First-principles data

PBE run on Ta3AlC2 MAX phase, Zn on the Al site (Zn_Al), 25% Zn finished: electronic density of states near the Fermi level (within about 0.4 eV) = 0.283 states/eV per atom
LDA run on ordered Ge0.25Si0.75 (space group #166), neutral antisite Si on the Ge sublattice (Si_Ge), 32-atom cell finished: electronic density of states near the Fermi level (within about 0.4 eV) = 0.455 states/eV per atom
WC run on La4Ru2MnFeSi4 (space group #121) finished: electronic density of states near the Fermi level (within about 0.4 eV) = 0.846 states/eV per atom, near-E_F spin polarization = -21.50 %, largest single-site spin moment (m_max) = 2.246 Bohr magnetons
PBEsol run on Si2CGe (space group Pmm2), neutral C vacancy (site 3 of 3), 32-atom cell finished: electronic density of states near the Fermi level (within about 0.4 eV) = 0.189 states/eV per atom
AM05 run on Zr3CN2 (space group #164), neutral antisite N on the C sublattice (N_C), 36-atom cell finished: electronic density of states near the Fermi level (within about 0.4 eV) = 0.276 states/eV per atom
r2SCAN run on HfSnSe3Te (space group #156) finished: electronic density of states near the Fermi level (within about 0.4 eV) = 0.106 states/eV per atom
PBE run on NbSiC2 (space group #186) finished: electronic density of states near the Fermi level (within about 0.4 eV) = 0.386 states/eV per atom
r2SCAN run on ZrTaC2 (space group #166), neutral interstitial H (H_i), 28-atom cell finished: electronic density of states near the Fermi level (within about 0.4 eV) = 0.258 states/eV per atom
LDA run on ordered Zr0.5Ti0.5GeSi (space group #5) finished: electronic density of states near the Fermi level (within about 0.4 eV) = 0.342 states/eV per atom
PBEsol run on W2MoCrN4 (space group #164), vanadium on the Cr site, 1 in 4 finished: electronic density of states near the Fermi level (within about 0.4 eV) = 0.464 states/eV per atom, net spin magnetic moment per cell = 0.014 Bohr magnetons, largest single-site spin moment (m_max) = 0.029 Bohr magnetons
LDA run on ordered NbMo0.5W1.5 (space group #156) finished: electronic density of states near the Fermi level (within about 0.4 eV) = 0.495 states/eV per atom, enthalpy of mixing ΔH_mix from the P-3m1 end members NbMo2 and NbW2 = 0.672 meV/atom
PBEsol run on ordered Zr0.5Ti0.5Pt3 (space group #194), Sc on the Ti site (Sc_Ti), 1 in 4 finished: electronic density of states near the Fermi level (within about 0.4 eV) = 0.366 states/eV per atom
LDA run on Hf5C2N3 (space group #12) finished: electronic density of states near the Fermi level (within about 0.4 eV) = 0.232 states/eV per atom
LDA run on C16 Zr2Fe, neutral Fe self-interstitial (Fe_i), 24-atom cell finished: electronic density of states near the Fermi level (within about 0.4 eV) = 1.032 states/eV per atom
rev-vdW-DF2 run on TaW3S8 (space group Pmm2), Nb substituting for W (site 3 of 3), 1 in 6 finished: electronic density of states near the Fermi level (within about 0.4 eV) = 0.407 states/eV per atom
PBE run on FeI2, two-dimensional crystal, under +0.5% of biaxial strain in its plane (remark: not the ground state) finished: electronic density of states near the Fermi level (within about 0.4 eV) = 0.943 states/eV per atom, near-E_F spin polarization = -91.15 %, largest single-site spin moment (m_max) = 3.402 Bohr magnetons